crystal, space group, case, functional, remark, ⁶⁹Ga isotropic hyperfine coupling [MHz], "b(⁶⁹Ga) (axial hf term, A∥ = a + 2b) [MHz]"
wurtzite GaN, P63mc, "Fe on Ga's site next to Mg on Ga's site, charge 0, spin 2, about Cs symmetry, nucleus: Ga with 4 N at 1.91 to 1.98 Å, 3.21 Å from the atom with the most spin, mean of 2 alike", r2SCAN on HSE06 geometries, the isotropic part lacks core polarization; in a test radical the isotropic part was over 25% off the all-electron value, 11.6, 1.09